SrPtAs, (11-20) film, about 11 Å thick (on the ordered crystal's own axes)
functional: LDA
WF: 4.0 eV

NaRbTeBr6(11-20) surface (space group P312, No. 149), 3.7 Å thick film
functional: rMS-RPBEl
WF: 5.9 eV

Mg4La2NiAu (space group Amm2), (010) surface, 11.0 Å film
functional: PBEsol
WF: 3.3 eV

Fe2BaH6, (10-11)-oriented film, around 9 Å in thickness, indices relative to the ordered structure's axes, outermost H exchanged for Cl
functional: PBEsol
remark: doubtful: the cells may differ in a second way, such as a distortion that only some of them made, so their differences needn't come from the stated change
WF: 4.7 eV

Cu3GeO4, (010)-oriented film, around 11 Å in thickness, indices relative to the ordered structure's axes, outermost O exchanged for Se
functional: PBEsol
WF: 4.8 eV

GaAgAu2Ba(100) surface (space group I-4m2, No. 119), 6.7 Å thick film
functional: r2SCAN+SOC
WF: 3.5 eV

MoP2 (molybdenum diphosphide) (space group Cmc21, No. 36), (100) facet, 7.8 Å thick film
functional: HISS
WF: 4.1 eV

ordered Hf0.5Zr1.5Au(110) surface (space group P4mm, No. 99), 9.2 Å thick film
functional: LDA
WF: 3.6 eV

CsVS3 (space group P-1), (110) surface, 9.9 Å film
functional: LDA
remark: doubtful
WF: 3.8 eV

ordered Zr0.25Ti0.75Se2, neutral Ti vacancy (V_{Ti}) in a sheet, 36-atom host supercell
functional: SCAN+rVV10
WF: 6.0 eV

InSiS3, neutral In vacancy (V_{In}) in a sheet, 30-atom host supercell
functional: r²SCAN
remark: doubtful
WF: 5.6 eV

SrHfIr2Al (space group I-4m2), (100) surface, 8.5 Å film
functional: r²SCAN
WF: 3.5 eV

La3As2S(11-20) surface (space group P-3m1, No. 164), 12.8 Å thick film
functional: HSE06
WF: 2.7 eV

BiAu2BaSb(100) surface (space group P4/nmm, No. 129), 7.4 Å thick film
functional: LDA
WF: 4.0 eV

Sr7Ba2(10-11) surface (space group P-3m1, No. 164), 10.5 Å thick film
functional: r2SCAN+D3(BJ)+SOC
WF: 2.5 eV

Ca2Sr5(010) surface (space group C2/m, No. 12), 8.7 Å thick film
functional: MGGAC
WF: 2.6 eV

InCu(10-10) surface (space group P6/mmm, No. 191), 10.7 Å thick film
functional: BEEF-vdW
WF: 4.5 eV

Ni3La2Si2(001) surface (space group C2/m, No. 12), 11.9 Å thick film
functional: PBEsol
WF: 3.8 eV

CeSbTe(101) surface (space group P4/nmm, No. 129), 7.8 Å thick film
functional: PBEsol+SOC
WF: 4.4 eV

Ca2ScPd3, (101) film, about 10 Å thick (on the ordered crystal's own axes)
functional: PBEsol
WF: 3.3 eV

Al3Co4Ta(100) surface (space group I4/mmm, No. 139), 4.1 Å thick film
functional: HSE06
remark: doubtful
WF: 4.7 eV

CuPtSc(100) surface (space group I4mm, No. 107), 5.0 Å thick film
functional: MVS
WF: 3.7 eV

Pt3GeBi5, (10-10) film, about 11 Å thick (on the ordered crystal's own axes), with Sb for the outermost Bi
functional: HSE06
remark: doubtful: this k-mesh is coarse for a metal
WF: 4.7 eV

CuIr4(101) surface (space group I4/m, No. 87), 12.8 Å thick film
functional: PBEsol
WF: 5.0 eV

Cu2AuPd2(001) surface (space group C2/m, No. 12), 8.6 Å thick film
functional: r2SCAN+SOC
WF: 4.6 eV

NiYLa2(110) surface (space group P4mm, No. 99), 4.9 Å thick film
functional: r2SCAN+rVV10
WF: 2.7 eV

Ti2TaO6(001) surface (space group P42/mnm, No. 136), 17.9 Å thick film
functional: r2SCAN+D3(BJ)-ATM
remark: doubtful
WF: 3.2 eV

Zn2MoHf2(100) surface (space group Cmmm, No. 65), 3.6 Å thick film
functional: r²SCAN
WF: 3.5 eV

Pt3MgO8 (space group R-3m, No. 166), nanosheet, 1 ML
functional: LDA
WF: 7.5 eV

FeRhPdZn (space group F-43m), (110) surface, 8.4 Å film
functional: PBEsol
WF: 4.8 eV

InZnSc(11-20) surface (space group P63mc, No. 186), 4.5 Å thick film
functional: BEEF-vdW
WF: 4.2 eV

MnFe2Co8Ni (space group Cmm2), (010) surface, 5.2 Å film
functional: HSE06
WF: 4.1 eV